Formula	Case	observed	Theory	Theoretical VBM–CBM gap [eV]
cubic perovskite barium lithium fluoride	+4.5% shear deformation between [110] and [001]	unstrained LiBaF3 (Pm-3m): band gap 9.8 eV	optB88-vdW	6.66